We ran PBEsol on orthorhombic Fe7Mn [Cmmm] and found that its E_form is 0.02 eV atom⁻¹.

We ran SevenNet-0 (machine-learned potential) on tetragonal MgHfO3 [P4mm] and found that its E_form is -2.89 eV atom⁻¹.

When trigonal Lu3TiSn2N2 [P3m1] is calculated with PBEsol, the E_form is -1.23 eV atom⁻¹.

When tetragonal Y3O4At [P4/mmm] is calculated with PBEsol, the E_form is -3.24 eV atom⁻¹.

When orthorhombic InGa3As2Sb2 [Pmm2] is calculated with LDA (remark: doubtful: it includes the strain energy of another functional's geometry), the E_form is -0.17 eV atom⁻¹.

When monoclinic InAsS [C2/m] is calculated with rev-vdW-DF2, the E_form is -0.35 eV atom⁻¹.

We ran MACE-MPA-0 (machine-learned potential) on rhombohedral KLaIn2Cl6 [R3] and found that its E_form is -1.81 eV atom⁻¹.

We ran r2SCAN on orthorhombic Ag2SiSe2S [Cmc21] and found that its E_form is -0.36 eV atom⁻¹.

When trigonal Y2Pt3PdGa2 [P3m1] is calculated with MACE-MPA-0 (machine-learned potential), the E_form is -1.05 eV atom⁻¹.

We ran r2SCAN on orthorhombic Mg2PtPd3 [Cmmm] and found that its E_form is -0.60 eV atom⁻¹.

When hexagonal Mn2MoN [P-6m2] is calculated with PET-OMat-S (machine-learned potential), the E_form is -0.17 eV atom⁻¹.

We ran LAK on orthorhombic Pb2SnS3 [Pmmn] (remark: doubtful: it includes the strain energy of another functional's geometry) and found that its E_form is -0.66 eV atom⁻¹.

When monoclinic K2Al2S3Te [C2] is calculated with HSE06, the E_form is -1.25 eV atom⁻¹.

When monoclinic Mg3CdHf4Pd6 [Pm] is calculated with MS1 (remark: doubtful: it includes the strain energy of another functional's geometry), the E_form is -0.56 eV atom⁻¹.

When trigonal Hf2Ta3N4 [P-3m1] is calculated with TPSS, the E_form is -1.31 eV atom⁻¹.

When Sr4Ti4O11 [Amm2] is calculated with r2SCAN, the E_form is -3.36 eV atom⁻¹.

We ran PET-OMat-S (machine-learned potential) on Ru3Ni5 [Cmmm] and found that its E_form is 0.14 eV atom⁻¹.

We ran rMS-RPBEl on monoclinic Li2US3 [C2/m] (remark: doubtful: it includes the strain energy of another functional's geometry) and found that its E_form is -1.29 eV atom⁻¹.

When orthorhombic MoRh [Amm2] is calculated with r2SCAN, the E_form is -0.10 eV atom⁻¹.

When monoclinic SbB3P3As [Cm] is calculated with PET-OMat-S (machine-learned potential), the E_form is 0.18 eV atom⁻¹.

We ran revTPSS on trigonal Zn3Hg5Se4Te4 [P3m1] (Cm order with 50% unlike pairs) (remark: doubtful: it includes the strain energy of another functional's geometry) and found that its E_form is -0.23 eV atom⁻¹.

We ran PET-OMat-S (machine-learned potential) on monoclinic Sr3Al2In4 [C2/m] and found that its E_form is -0.36 eV atom⁻¹.

We ran BEEF-vdW on triclinic SnPTe3 [P-1] (remark: doubtful: it includes the strain energy of another functional's geometry) and found that its E_form is 0.04 eV atom⁻¹.

When orthorhombic Mo2AsN [Pmm2] is calculated with rSCAN (remark: doubtful: it includes the strain energy of another functional's geometry), the E_form is -0.15 eV atom⁻¹.